Calculated properties

compound & space group & system & method & remark & result \\
\hline
V_O defect in the interface region of HfO$_{2}$ on GaAs(110) & - & 3.2 Å into the amorphous HfO2 from interface 1, the upper (110) face of GaAs against HfO2, at a site bonded to 4 Hf, Fermi level at the VBM of GaAs, against O2 molecules & HISS & one site in one model; not checked against measurements & E$_{f}$ (q = +1) 6.07 eV; E$_{f}$ (q = 0) 6.69 eV \\
perovskite-phase BaTiO$_{3}$ with Bi occupying 2 of the Ba sites and Sc occupying 2 of the Ti sites in 8 formula units & - & one quasi-random cell, stress-free & HSE06 on r2SCAN+rVV10 geometries & not checked against measurements & relative energy ΔE referenced to 0.75 perovskite BaTiO$_{3}$ and 0.25 perovskite BiScO$_{3}$ 5.2 meV per formula unit \\
α-cristobalite SiO2(101) with 4.9 single silanols per nm² & - & reaction Ga-O-H* + SiH(NMe2)3 → Ga-O-SiH(NMe2)2* + HNMe2 (next cycle's ligand exchange; following O-H* + GaMe3 → O-GaMe2* + CH4 and then O-GaMe2* + H2O → O-GaMe(OH)* + CH4 and then O-GaMe(OH)* + H2O → O-Ga(OH)2* + CH4; the grafted Ga is bonded to one O and one OH of the surface), 1.63 nm² cell & r2SCAN+rVV10 & the starting surface has a lower form & highest occupied orbital energy E$_{HOMO}$ of the unreacted slab (vacuum level at zero) -7.76 eV; vacuum-referenced LUMO level of the slab prior to the reaction -1.70 eV; change in the supercell dipole moment along the outward surface normal from the pre-reaction surface to the TS 1.23 e Å \\
HfSiO$_{4}$ (hafnium orthosilicate) & I4$_{1}$/amd & P$_\text{Si}$-P$_\text{Si}$, charge +1, spin 1/2, about C1 symmetry, nucleus: P with 4 O at 1.60 to 1.68 Å, part of the defect and with the most spin & HSE06 & this charge is never the stable one; the isotropic part lacks core polarization & ³¹P principal hyperfine coupling constant (smallest in magnitude) 2819 MHz; ³¹P principal hyperfine coupling constant (intermediate in magnitude) 2860 MHz; strongest principal phosphorus-31 hyperfine coupling 3230 MHz \\
GaAl3P4 & P-43m & Sc on Ga's site, an ordered alloy & HSE06 & - & nearest-neighbour Sc–P distance, charge state 0 2.51 Å; off-center displacement of Sc (charge state 0) 0.01 Å \\
sapphire (aluminium oxide) & - & Ni$_\text{Al}$, net spin 0 μB at charge +1 and 1 μB at charge 0 & r2SCAN & this method missed its lab check & (+/0) CTL above the VBM 1.27 eV; (+/0) CTL below the CBM 5.88 eV \\
gas-phase abstraction Ir(cod)Cp + H → Ir(cyclo[CH2CH2CHCHCH2CHCHCH])Cp + H2 & - & cod: 1,5-cyclooctadiene & ωB97M-V//ωB97X-D3(BJ) & this method missed its lab check on activation energies & enthalpy of the doublet transition state relative to the separated reactants at 298 K 15.9 kJ/mol \\
fluorine-passivated Si$_{0.5}$Ge$_{0.5}$(100)-2×1 surface with a single F bonded to every dimer atom & - & etch step (*Ge)(*Si)GeF2 + HF(g) → (*Si)GeF3 + *GeH (HF breaking the Ge-Ge back bond; once the site has reacted with 1 F2), at the Ge that starts bonded to F at 1.72, F at 1.78, Si at 2.40 and Ge at 2.43 Å, whose 2.43 Å bond breaks, 1.22 nm² cell & HSE06-D3(BJ)//r2SCAN+rVV10 & not checked against measurements; one random arrangement of the alloy & E$_{ads}$ = E(surface + reactant) − E(surface) − E(reactant) -0.44 eV; reaction energy ΔE$_{r}$ (product relative to isolated reactants) 0.22 eV \\
alpha-gallium(III) nitride & - & Mn$_\text{Ga}$-Ge$_\text{Ga}$, in its lowest form at each charge & HSE06 & the pair may not be bound; not checked against measurements & lowest eigenvalue of the elastic dipole tensor in charge state +2, with the Fermi level at the VBM (positive for lattice expansion) -6.2 eV; intermediate principal double-force moment of the defect (elastic dipole, positive = expansive), charge +2, Fermi level at the top of the valence band -0.5 eV; highest elastic dipole principal value for the defect with charge +2, Fermi level at the top of the valence band (expansion positive) 5.8 eV \\
H/Si(100)-(2×1) (1 ML, one H per dimer atom) & - & C atom (in C5H5Mn; bonded to H, 2 C and Mn; one of 5 alike) of the adsorbed product of the step Si-H* + MnCp2 → Si-Mn(C5H5)* + CpH, coverage 0.85 per nm² & r2SCAN ΔSCF on r2SCAN+rVV10 geometries & not checked against measurements; the product may have lower forms & C 1s core-level shift with respect to C bound to 4 H atoms in gaseous CH$_{4}$ -1.16 eV; initial-state C 1s chemical shift referenced to C bonded to 4 H atoms in the free CH$_{4}$ molecule 1.63 eV; final-state term of ΔBE(C 1s) vs. gas-phase CH$_{4}$ (reference C bonded to 4 H) -2.79 eV \\
SiH$_{2}$I$_{2}$* → SiHI$_{2}$* + H* over Si-terminated tetragonal MoSi$_{2}$(112) in the presence of 9.7 CO per nm² & - & 1.24 nm² cell & RPBE//rev-vdW-DF2 & the surface itself rearranges; the layer rearranges into a lower form than its reference; an adsorbed state may be short-lived; the layer has a lower arrangement that the search missed; counts from the reactant's rearranged layer; the top may be too high, as its layer is in a higher form than the reactant's; may include a further rebuilding of the surface; the reactant is unbound in this method, so this means little & activation energy from the adsorbed reactant 4.52 eV \\
B4 zinc(II) oxide & - & Ir$_\text{Zn}$, charge +2, spin 1/2, about Cs symmetry, nucleus: O with 1 Ir at 1.92 Å and 3 Zn at 2.03 to 2.11 Å, 1.92 Å from the atom with the most spin & HSE06 & sensitive to the k-mesh & smallest-magnitude principal value of the ¹⁷O hyperfine tensor -6.35 MHz; ¹⁷O HFC principal value A$_{ii}$ (second largest in magnitude) -9.75 MHz; oxygen-17 hyperfine interaction tensor eigenvalue farthest from zero -57.4 MHz; A$_{iso}$^core(¹⁷O) 11.2 MHz \\
aqueous equilibrium [Ge(OH)$_{5}$]⁻ + C$_{4}$H$_{6}$O$_{5}$ ⇌ [Ge(C$_{4}$H$_{4}$O$_{5}$)(OH)$_{3}$]⁻ + 2 H$_{2}$O & - & ligand, in any protonation state: L-malate & ωB97M-V/SMD//B3LYP-D4 with 12 explicit outer waters plus a DLPNO-CCSD(T) correction found without them & not checked against measurements, and ωB97M-V/SMD's mean absolute error on binding constants is 2.5 log units & log10(K$_{eq}$) at T = 25 °C 8.4 \\
aqueous cleavage of the Ge-O bond of Ge(GeH3)3-OGeH3 (a cluster model of germanium's native oxide) by F⁻ & - & 3 further explicit waters, etchant at 1 mol/L, associative path & ωB97M-V/SMD//B3LYP-D4 & this method missed its lab check; no saddle was found, so a constrained structure stands in for it & G$_{rel}$ of the 1st TS (forming Ge–F bond, 25 °C, zero at separated reactants) 64.1 kJ/mol; ΔG$_{TS2}$ relative to the free reactants (Ge-O breaking, T = 25 °C) 84.2 kJ/mol \\
Si$_{3}$H$_{8}$_ad on the mixed Co–Si termination of CoSi(100) already covered by Si adatoms at an areal density of 13.7 nm⁻² & - & 1.17 nm² cell & rev-vdW-DF2 & this method missed its lab check on clean surfaces; an adsorbate has partly split; an adsorbed state may be short-lived; it may split as it lands; it binds differently on the clean surface & weakening of adsorption relative to the clean surface (positive if weaker) 2.89 eV \\
amorphous In-Zn mixed oxide with a molar In-to-Zn ratio of 1:2 & - & O atom (of a hydroxyl; neighbours Zn at 2.07 Å (which has 5 O), Zn at 2.13 Å (4 O), In at 2.36 Å (6 O); H at 0.968 Å; 0.97 Å from the defect) at interstitial H (charge +1; as a hydroxyl; nearest metals Zn at 2.5 Å, Zn at 2.5 Å, Zn at 2.7 Å, Zn at 2.7 Å and In at 2.8 Å) & r2SCAN with half a core hole & such values missed their lab check; a learned potential made the glass & O K-edge XANES onset shift (same atom, with defect minus without) 2.02 eV; O K-edge absorption centroid shift relative to the same atom without the defect 1.58 eV \\
amorphous Ga-Zn mixed oxide with a molar Ga-to-Zn ratio of 2:1 & - & O atom (bonded to 3 Ga; 3.09 Å from the defect) at interstitial H (charge +1; as a hydroxyl; nearest metals Ga at 2.3 Å, Zn at 2.5 Å, Zn at 2.5 Å, Ga at 2.9 Å and Ga at 3.1 Å) & r2SCAN & not checked against measurements; a learned potential made the glass; without the cell's charged background, about 0.2 eV higher per unit of positive charge; with the core hole its sign may differ & initial-state O 1s core-level binding energy shift relative to the O average in the defect-free film 0.65 eV; defect-induced initial-state shift in the O 1s binding energy of the same atom 0.06 eV \\
diffusion of the pair of substitutional S and a vacancy on Rh sites along the Σ5 (310)[001] symmetric tilt grain boundary in CsCl-type RhAl & - & - & RPBE & not checked against measurements & energy change on moving the defect from bulk RhAl to the boundary (negative if energetically favourable) -2.14 eV \\
Ga-site vacancy close to the interface of SiO$_{2}$ on the polar GaN faces & - & 1.2 Å into the GaN from interface 2, the N face, (000-1), of GaN against SiO2, at a site bonded to 4 N & HSE06 & one site in one model; a metastable level; the defect moves or rebonds away from this site; includes a wider rearrangement of the stack; not converged with the cell's size; this method missed its lab check; includes rebonding & defect level above the GaN VBM for a change of charge from 0 to -1 with atoms frozen in the initial-state geometry 3.75 eV; relaxation energy after the vertical transition from charge 0 to -1 1.10 eV; defect level above the GaN VBM for a change of charge from -1 to 0 with atoms frozen in the initial-state geometry 0.55 eV; relaxation energy after the vertical transition from charge -1 to 0 2.10 eV; mass-weighted atomic displacement on charge capture or emission, ΔQ (0/-1) 22.8 amu^½ Å \\
gallium interstitial close to the amorphous Al$_{2}$O$_{3}$/amorphous InGa$_{3}$Zn$_{2}$O$_{8}$ interface & - & 6.8 Å into the amorphous InGa3Zn2O8 from interface 1, bonded to 4 O at charge +3, bonded to 1 In + 3 O at charge +1 & HSE06 & one site in one model; shallow levels aren't counted & charge state stable throughout the band gap of amorphous InGa$_{3}$Zn$_{2}$O$_{8}$ 3 e \\
the aqueous oxidation of the Si-C bond of Si(OH)2F-CH3 (a cluster model of a low-k organosilicate) by HO2⁻ & - & 3 further explicit waters, etchant at 1 mol/L, multistep oxidation & ωB97M-V/C-PCM//B3LYP-D4 & this method missed its lab check; probably too high, as this functional overestimates saddles with a long O-O bond & ΔG‡ at 25 °C (maximum rise in G from the reactants or any prior minimum) 132.8 kJ/mol; log10 of the per-bond transition state theory rate in s⁻¹ at 25 °C in 1 M etchant -10.5 \\
monoclinic hafnium dioxide & P2$_{1}$/c & Ti$_\text{Hf}$-Mg$_\text{Hf}$, net spin 1 μB at charge -1 and 0 μB at charge -2 & HISS & one charge is never the lowest (negative U); such values missed their lab check & E$_{rel}$ (q = -1, from the q = -2 geometry) 1.47 eV; HR factor, q = -1, starting at the q = -2 geometry 42; energy of the effective phonon mode at charge -1, 1D configuration coordinate for the -1/-2 transition 30 meV; E$_{rel}$ (q = -2, from the q = -1 geometry) 1.57 eV; HR factor, q = -2, starting at the q = -1 geometry 42; energy of the effective phonon mode at charge -2, 1D configuration coordinate for the -1/-2 transition 33 meV \\
hydroxylated bixbyite In$_{2}$O$_{3}$(111) (3.4 bridging OH nm⁻²) & - & reaction O-H* + InMe2(dmp) → O-InMe(dmp)* + CH4 (first ligand exchange; dmp = 3-dimethylaminopropyl), 1.78 nm² cell & rev-vdW-DF2//r2SCAN+rVV10 & not checked against measurements; a bond of the adsorbed molecule has already changed & adsorption energy before reaction, E(adsorbed) − E(separated) -1.20 eV \\
bare β-Ga2O3(010) & - & ordered monolayer of the amine C4H11N (R-NH2 → RNH2*, R = butyl), 2.91 molecules per nm², 2 per cell & BEEF-vdW on rev-vdW-DF2 geometries & this kind of calculation missed its lab check; such changes were mostly too negative; includes a rearrangement of the surface & WF shift vs. uncoated substrate (flat-band vacuum-level step) -1.72 eV \\
amorphous GeSe$_{2}$ network & - & reaction Se-Se + H2S → Se-SH + H-Se of one molecule with one Se-Se bond, at one 2.36 Å bond picked as typical, with the attacked Se bonded to 1 Ge and 1 Se, and the leaving Se to 1 Se and 1 Ge at an angle of 101° to the bond & PBE0-D3(BJ) on r2SCAN+rVV10 geometries & a learned potential made the glass; the highest of 2 saddles; a higher saddle may lie on the way & computed supercell bandgap at the Γ point in the transition state 2.33 eV \\
R3m phase of InGaZnO$_{4}$ with germanium impurities occupying 4% of the indium lattice sites (4.9×10²⁰ per cm³) & - & crystal with Ga and Zn in separate layers, periodic array of neutral dopants, at the undoped r2SCAN lattice, no spin-orbit coupling & LAK on r2SCAN geometries & not checked against measurements & VBM energy of the doped crystal relative to the pristine VBM, after alignment at the host cores 0.000 eV; spectral weight retained by the valence band edge 99 %; Ge share of the VB edge 0.0 %; ΔE$_{C}$ on doping (host-core aligned) -0.065 eV; spectral weight retained by the conduction band edge 98 %; proportion of the CBM wavefunction residing on Ge 1.6 % \\
reaction Al(CH3CH(CH2)CH3)(dmap)* → Al(CH3CH(CH2)CH3)* + dmap* on Al/Cu-terminated θ-CuAl2(101) & - & dmap: 1-dimethylamino-2-propoxide & harmonic transition-state theory on rev-vdW-DF2 & this method missed its lab check on barriers & 200 °C forward rate constant, log10(k/s⁻¹) 0.4; 300 °C forward rate constant, log10(k/s⁻¹) 2.8; 400 °C forward rate constant, log10(k/s⁻¹) 4.4; log10 of the reverse rate constant in s⁻¹ at 300 °C, per site at unit coverages 5.7 \\
the reaction PH3* → PH2* + H* on Cu(111) & - & - & r2SCAN+rVV10//rev-vdW-DF2 & the same calculation in rev-vdW-DF2 missed its lab check & activation energy from the adsorbed reactant 0.50 eV; energy of the activated complex relative to the reactant in the gas phase -0.50 eV \\
BN (boron nitride) & F-43m & v$_\text{B}$-C$_\text{B}$, charge +1, spin 3/2, about Cs symmetry, nucleus: N with 1 C at 1.45 Å and 2 B at 1.56 Å, 2.82 Å from the atom with the most spin & r2SCAN on HSE06 geometries & in a test radical the isotropic part was over 25% off the all-electron value & isotropic part of the nitrogen-14 hyperfine tensor 19.2 MHz; ¹⁴N dipolar HFCC A$_{dip}$ (A∥ = A$_{iso}$ + 2A_dip) 7.12 MHz \\
aqueous etch step in which water breaks the Si-O bond of the Ti-silicate cluster Si(OH)$_{3}$-OTi(OH)$_{3}$ with the aid of H$_{3}$PO$_{4}$ & - & 3 further explicit waters, etchant at 1 mol/L, associative path & LC-ωPBE-D3(BJ)/SMD//B3LYP-D4 & this method missed its lab check; the change with temperature is unreliable; the metal has fewer neighbors than in many solids, so may react far more easily than its film; the metal may hold too few waters; forms with a further bridge, which can be much lower, were left out & log10 of the per-bond transition state theory rate in s⁻¹ at 80 °C in 1 M etchant 0.7; log10 of the per-bond transition state theory rate in s⁻¹ at 160 °C in 1 M etchant 2.4 \\
single H substituting for one O in amorphous Ga–Zn oxide of composition Ga:Zn = 1:5 & - & mean over sites & r2SCAN + transition-state theory & a learned potential made the glass; not checked against measurements & common logarithm of the jump frequency in s⁻¹ for the lowest-barrier H migration step among metal cations, charge state +1, at 250 °C 0.2 \\
ZrS$_{2}$-supported ZrSSe layer (S-Zr-Se bottom to top) in AbC BcA registry & - & sites lettered from the bottom, anions in capitals, strained to a common lattice & optB86b-vdW & not checked against measurements & electrostatic potential step Δφ across the slab (vacuum above minus below) -15.0 mV; rigid-layer shear mode frequency 11.2 cm⁻¹; out-of-plane rigid-layer mode frequency 35.9 cm⁻¹ \\